First-principles data

r2SCAN + SOC predicts that cubic Co3CdN [#221] has a cobalt orbital moment m_orb for S ∥ a of 0.042 μ_B and a nitrogen orbital moment m_orb for S ∥ a of 0.003 μ_B. r2SCAN predicts that CoPt [C2/m] has a N(EF) with SOC of 0.77 per eV per atom and a cohesion energy calculated with SO coupling of 4.96 eV/atom. r2SCAN gives orthorhombic NbCoRh [#63] an elastic stiffness constant C44 of 137 GPa, an elastic stiffness constant C55 of 84.2 GPa and an elastic stiffness constant C66 of 86.9 GPa. r2SCAN predicts that orthorhombic Nb3W2Mo [#74] has a real part of the dielectric function at 633 nm of -4.2 and an optical dielectric constant (imaginary part, 633 nm) of 19. r2SCAN gives orthorhombic CaPt5B2 [#71] a 400–700 nm absorption cross section per volume of a sphere in water in the small-particle limit of 14 μm²/μm³ and a 700–1350 nm absorption cross section per volume of a sphere in water in the small-particle limit of 4.7 μm²/μm³. r2SCAN+rVV10 predicts that monoclinic Ca8Bi3Sb3 [#5] has a modulus of rigidity of 19.6 GPa, a Young's modulus of elasticity of 50.6 GPa, a transverse contraction ratio of 0.29, a ρ of 5.07 g/cm3, an incompressibility K of 40.7 GPa and a universal anisotropy index (5G_V/GR + KV/KR − 6) of 0.52. r2SCAN gives Y3RuAl3Sn2 [P-62m] a CIE L* of 73, a CIELAB red-green coordinate a* of 2, a b* of -5 and a chroma C* of 6. r2SCAN gives cubic Fe2MnGe [#216] a shortest Fe–Ge bond length of 2.54 Å and a shortest Fe–Mn bond length of 2.54 Å. HSE06 gives rhombohedral AuCrS2 [#166] a theoretical minimum direct band gap of 2.64 eV and a theoretical E_gap with SO coupling of 1.73 eV. r2SCAN predicts that tetragonal Ca2IrCu [#123] has a heat of formation of -0.13 eV/atom. r2SCAN+rVV10 predicts that monoclinic SrYCuTe3 [#11] has an elastic stiffness constant C11 of 54.4 GPa, an elastic stiffness constant C12 of 28.3 GPa, an elastic stiffness constant C13 of 33.5 GPa, an elastic stiffness constant C22 of 92.0 GPa, an elastic stiffness constant C23 of 21.2 GPa and an elastic stiffness constant C33 of 63.8 GPa. r2SCAN+rVV10 predicts that AgCu2GaTe4 [I-42m] (remark: metallic, and in good metals electrons carry most of the heat) has a Pugh's ratio B/G of 5.88, a longitudinal wave speed cL of 3.36 km s⁻¹, a transverse elastic wave velocity vt of 1.25 km s⁻¹, a mean sound velocity vm of 1.42 km s⁻¹, a Debye temperature of 141 K and a minimum lattice contribution to the thermal conductivity of 0.36 W/(m·K). r2SCAN predicts that tetragonal Ti2SiAs3 [#115] has an absorptive part of the interband relative permittivity at 0.5 eV of 25, an absorptive part of the interband relative permittivity at 0.75 eV of 24, an absorptive part of the interband relative permittivity at 1 eV of 19, an absorptive part of the interband relative permittivity at 1.25 eV of 16, an absorptive part of the interband relative permittivity at 1.5 eV of 17 and an absorptive part of the interband relative permittivity at 2 eV of 26. HSE06 predicts that YbPu(BO3)2 [R-3] has a theoretical energy gap of 1.39 eV. r2SCAN predicts that tetragonal Pd3Pt2Au [#123] has a Pd-site μ_spin magnitude (incl. SOC) of 0.00 μ_B, a Pt-site μ_spin magnitude (incl. SOC) of 0.00 μ_B and a total ms (with SOC) of 0.00 μB per formula unit. r2SCAN gives tetragonal CaLa2Cu2 [#127] a width of the hyperbolic frequency range of 0.00 eV and a mean interband ε″ (800–2500 nm) of 40. r2SCAN gives orthorhombic Zr3Fe2Si3 [#63] a highest spin moment in any atom-centred sphere of 2.06 μ_B and an energy difference E_non-AM − EAM between the most stable non-altermagnetic and altermagnetic orders of -30 meV per magnetic atom. r2SCAN predicts that tetragonal FeCo2Ni [#123] has a ⟨V_Bader⟩(Fe) of 10.4 Å^3, a ⟨V_Bader⟩(Co) of 11.0 Å^3 and a ⟨V_Bader⟩(Ni) of 11.4 Å^3. r2SCAN+rVV10 predicts that K2MgNp2S6 [C2/m] has a hole eff. mass (5° from a) of 6.2 m0 and a hole effective mass at 5° from the normal to the ab plane of 48 m0. r2SCAN+U predicts that BeMnSi2O6 [C2/c] has a mean atomic spin moment of manganese including its induced spin density of 5 μ_B. r2SCAN gives hexagonal Ti4InC2As [#187] a number of electrons in occupied 3d states per Ti atom of 2.8, a band center ε_3d − EF of occupied Ti states of -2.38 eV, a number of electrons in occupied 5s states per In atom of 1.2, a band center ε_5s − EF of occupied In states of -5.37 eV, a number of electrons in occupied 5p states per In atom of 2.3 and a band center ε_5p − EF of occupied In states of -2.70 eV. r2SCAN+rVV10 gives orthorhombic Zr2IBr5 [#38] a shortest Zr–Br bond length of 2.68 Å and a shortest Zr–I bond length of 2.87 Å. r2SCAN gives orthorhombic HfAsTe [#71] a Hf 5d PDOS at EF (states/eV/Hf atom) of 0.13, an As 4s PDOS at EF (states/eV/As atom) of 0.007, an As 4p PDOS at EF (states/eV/As atom) of 0.086, a Te 5s PDOS at EF (states/eV/Te atom) of 0.001 and a Te 5p PDOS at EF (states/eV/Te atom) of 0.13. r2SCAN gives TmBO3 [C2/c] an effective mass mn* for electrons 18° away from [101] of 1.2 m0, an effective mass mn* for electrons 8° away from [10−1] of 1.4 m0 and an electron m* (∥ b) of 2.4 m0.